Heusler Pd$_{2}$HfAl by r²SCAN -> elastic constant C$_{11}$ 194 GPa, elastic constant C$_{12}$ 157 GPa, elastic constant C$_{44}$ 25.8 GPa
SrGa$_{2}$SnO$_{6}$ in #148 by r²SCAN -> elastic constant C$_{11}$ 270 GPa, elastic constant C$_{12}$ 98.0 GPa, elastic constant C$_{13}$ 45.9 GPa, elastic constant C$_{33}$ 158 GPa, elastic constant C$_{44}$ 31.6 GPa, elastic constant C$_{14}$ -1.2 GPa
SnAs3 in R-3m by r²SCAN -> elastic constant C$_{11}$ 106 GPa, elastic constant C$_{12}$ 29.8 GPa, elastic constant C$_{13}$ 27.3 GPa, elastic constant C$_{33}$ 45.3 GPa, elastic constant C$_{44}$ 21.4 GPa, elastic constant C$_{14}$ 10.7 GPa
BaFeBP$_{2}$O$_{9}$ in #2 by r2SCAN+U -> elastic constant C$_{11}$ 150 GPa, elastic constant C$_{12}$ 59.3 GPa, elastic constant C$_{13}$ 66.2 GPa, elastic constant C$_{22}$ 145 GPa, elastic constant C$_{23}$ 79.9 GPa, elastic constant C$_{33}$ 128 GPa
V$_{2}$WSi$_{6}$ in #21 by r²SCAN -> elastic constant C$_{44}$ 162 GPa, elastic constant C$_{55}$ 160 GPa, elastic constant C$_{66}$ 175 GPa
K$_{6}$MnSe$_{4}$ in #186 by r2SCAN+rVV10 -> elastic constant C$_{11}$ 40.4 GPa, elastic constant C$_{12}$ 17.4 GPa, elastic constant C$_{13}$ 15.8 GPa, elastic constant C$_{33}$ 27.4 GPa, elastic constant C$_{44}$ 11.5 GPa
C18H14N2O4 in P-1 by r2SCAN+rVV10 -> elastic constant C$_{45}$ -11.4 GPa, elastic constant C$_{46}$ 19.4 GPa, elastic constant C$_{56}$ -15.3 GPa
Sc$_{2}$Cr$_{2}$O$_{7}$ in #12 by r2SCAN+U -> elastic constant C$_{11}$ 297 GPa, elastic constant C$_{12}$ 120 GPa, elastic constant C$_{13}$ 112 GPa, elastic constant C$_{22}$ 204 GPa, elastic constant C$_{23}$ 122 GPa, elastic constant C$_{33}$ 223 GPa
ZrNi2B2 in I4/mmm by r²SCAN -> elastic constant C$_{11}$ 387 GPa, elastic constant C$_{12}$ 180 GPa, elastic constant C$_{13}$ 161 GPa, elastic constant C$_{33}$ 428 GPa, elastic constant C$_{44}$ 177 GPa, elastic constant C$_{66}$ 194 GPa
V3MoRu in C2/m by r²SCAN -> elastic constant C$_{11}$ 367 GPa, elastic constant C$_{12}$ 173 GPa, elastic constant C$_{13}$ 188 GPa, elastic constant C$_{22}$ 383 GPa, elastic constant C$_{23}$ 183 GPa, elastic constant C$_{33}$ 372 GPa
Pb3O4 in Pbam by r²SCAN -> elastic constant C$_{44}$ 20.6 GPa, elastic constant C$_{55}$ 11.6 GPa, elastic constant C$_{66}$ 23.4 GPa
BaPtV2O8 in P-3 by r²SCAN -> elastic constant C$_{11}$ 73.3 GPa, elastic constant C$_{12}$ 11.0 GPa, elastic constant C$_{13}$ 33.1 GPa, elastic constant C$_{33}$ 82.1 GPa, elastic constant C$_{44}$ 44.9 GPa, elastic constant C$_{14}$ 7.5 GPa
Ag$_{3}$Sc$_{3}$ZrS$_{8}$ in #166 by r²SCAN -> elastic constant C$_{11}$ 134 GPa, elastic constant C$_{12}$ 44.5 GPa, elastic constant C$_{13}$ 43.9 GPa, elastic constant C$_{33}$ 80.4 GPa, elastic constant C$_{44}$ 1.9 GPa, elastic constant C$_{14}$ -1.7 GPa
YCu$_{2}$As$_{2}$ in #164 by r²SCAN -> elastic constant C$_{11}$ 162 GPa, elastic constant C$_{12}$ 60.2 GPa, elastic constant C$_{13}$ 70.3 GPa, elastic constant C$_{33}$ 142 GPa, elastic constant C$_{44}$ 12.4 GPa, elastic constant C$_{14}$ 6.9 GPa
rhodium pentafluoride (RhF$_{5}$) in #15 by r2SCAN+rVV10 -> elastic constant C$_{46}$ 0.2 GPa
CaCu2BS4 in I-42m by r²SCAN -> elastic constant C$_{11}$ 158 GPa, elastic constant C$_{12}$ 70.3 GPa, elastic constant C$_{13}$ 64.3 GPa, elastic constant C$_{33}$ 76.8 GPa, elastic constant C$_{44}$ 39.2 GPa, elastic constant C$_{66}$ 43.6 GPa